Calculated properties

## BiIn3S4 (space group Cc), Mg interstitial defect
the study of a defect (r2SCAN+rVV10, against HSE06's band edges) results
E_form (mid-gap Fermi level, growth conditions favoring the defect): 0.76 eV
interstitial E_f at E_F = E_g/2 (elemental chemical potential): -1.72 eV

## MgTi4N5 (space group I4/m), (001) surface
DFT-r2SCAN results
surface energy per unit area: 1.4 J m⁻²

## Ag2HgSiTe3Se (space group Cm), (001) surface
r2SCAN+rVV10 results
surface energy per unit area: 0.3 J m⁻²

## Cu2SmSn2 (space group P4/nmm)
DFT-r2SCAN results
volume per atom: 21 A^3/atom

## BrCaHS (space group P6_3mc), no spin
r2SCAN+rVV10 results
calculated direct band gap: 4.68 eV

## AgGaP2S6 (space group C2)
r2SCAN+D4 results
elastic shear modulus: 18 GPa
Young's modulus E: 46 GPa

## Nb5S20V3 (space group Cm)
r2SCAN+rVV10 results
volume per atom: 19 A^3/atom

## Er3GaS6 (space group Cmc21)
the study of doping limits (r2SCAN, against HSE06's band edges) results
n-type pinning energy below the CBM: 0.53 eV
p-type doping limit relative to the valence band maximum: 0.30 eV

## Cu2HgS3SeSi (space group Cm)
r2SCAN+rVV10 results
compression modulus: 80 GPa

## Bi4O8Sr (space group P-1)
DD-r2SCANH with spin-orbit coupling results
calculated VBM–CBM gap: 3.0 eV

## zirconium orthogermanate (space group I4_1/a)
DFT-r2SCAN results
separation between the self-trapped electron level and the bottom of the conduction band: 1.51 eV
stabilization energy due to electron self-trapping: 0.26 eV
depth of the self-trapped electron level on Zr: 0.00 eV

## CoSiTi(210) (space group Pnma)
DFT-r2SCAN results
r2SCAN E_ads(NH3, molecular): -1.28 eV